Computed values

With optB88-vdW, we obtain for Hf3Te2Se (R32) (remark: doubtful: it includes the strain energy of another functional's geometry) a ΔE_f of -0.73 eV per atom. With GAM, we obtain for TaNbS (P4mm) (superlattice with 1/1 periodicity) a DOS within ~0.4 eV of E_F of 0.543 states/eV per atom. Calculations on GdCuSi (P63/mmc) with DFT (r2SCAN) yield a net magnetic moment μ of 2.38 μB per atom. Experimentally, GdCuSi (AlB2 type, P6/mmm) has a saturation moment per atom of 2.3 μB. Calculations on Sr3Ca3Zn2 (Pmmm) (superlattice with 1/1 periodicity) with DFT (PBEsol) yield a ΔE_f of -0.08 eV per atom. With MACE-MPA-0 (machine-learned potential), we obtain for β-CuCNS (P63mc) a ΔE_f of 0.09 eV per atom. With DFT (r2SCAN), we obtain for Eu2HFCl2 (P-4m2) (superlattice with 1/1 periodicity) a maximum spin magnetic moment on a single atom of 6.589 μB. Calculations on gallium phosphate (I-4) with RPA@r²SCAN yield a ΔE_f of -2.28 eV per atom. Experimentally, GaPO4 (trigonal, P3121) has a formation enthalpy of -2.441 eV/atom. With DFT (r2SCAN), we obtain for Co4ZrTiSi4 (Pmmn) (2 + 2 superlattice) a theoretical density of 6.258 g/cm³, an average nearest-neighbor distance of 2.327 Å, an a of 3.675 Å, a lattice parameter b of 9.580 Å, a c lattice constant of 7.343 Å and an average distance between Zr and its 16 nearest neighbours of 2.941 Å. Calculations on TaTi (Pmmm) (superlattice with 1/1 periodicity) with PBEsol+DMFT yield a maximum dynamically screened moment of a d shell in the paramagnetic state of 0.309 μB, a highest instantaneous on-site magnetic moment of the d electrons of 1.648 μB and a mass enhancement m*/m of 1.171. Calculations on YSiGe (P6/mmm) (superlattice with 3/3 periodicity) with DFT (PBEsol) yield an average volume per atom of 19.8 Å³/atom. Calculations on CsLaCdS3 (Cmcm) with DFT (PBEsol) yield a ΔE_f of -1.49 eV per atom. With rVV10, we obtain for a nanosheet of PbAt2 an ionization potential of 5.99 eV. Calculations on Mn4BC (Pbcm) (superlattice with 2/2 periodicity) with DFT (r2SCAN) (remark: doubtful: it includes the strain energy of another functional's geometry) yield a ΔE_f of 0.17 eV per atom. Calculations on Ir3Co (I4/mmm) with DFT (r2SCAN) yield a net magnetic moment μ of 0.61 μB per atom. Calculations on PdNiGe (P4/nmm) with LAK (remark: doubtful: it includes the strain energy of another functional's geometry) yield a ΔE_f of -0.34 eV per atom. Calculations on a nanosheet of Ni2SnTe2 (double layer, interlayer rotation 180°, Te–Te eclipsed across the interface) with r²SCAN+rVV10 yield an electron work function of 5.03 eV. Calculations on TaNbAl6 (P4/mmm) (superlattice with 1/1 periodicity) with rSCAN yield a DOS within ~0.4 eV of E_F of 0.155 states/eV per atom. With HISS, we obtain for BaSr3In4As2P2 (I4mm) (superlattice with 1/1 periodicity) a calculated energy gap of 0.00 eV. With r²SCAN+D3(BJ), we obtain for a nanosheet of InSb2Se (parallel-stacked bilayer, Sb on top of In) a DOS within ~0.2 eV of E_F of 0.387 states/eV per atom and an interlayer binding energy of the bilayer of 0.477 J/m2. Calculations on LaPtCu2 (R3m) with OFR2 (remark: doubtful: it includes the strain energy of another functional's geometry) yield a ΔE_f of -0.52 eV per atom. With DFT (PBEsol), we obtain for BaPdAgBiSb (P4/nmm) (superlattice with 1/1 periodicity) a ΔE_f of -0.65 eV per atom. With HSE06+D3, we obtain for TiBr2I2 (Cmmm) an average volume per atom of 33.8 Å³/atom. With r²SCAN-L, we obtain for HfZrCN (P-6m2) (superlattice with 2/2 periodicity) a DOS within ~0.4 eV of E_F of 0.292 states/eV per atom. Calculations on Pt2AgGa (P4/mmm) with DFT (r2SCAN) yield a DOS within ~0.4 eV of E_F of 0.234 states/eV per atom.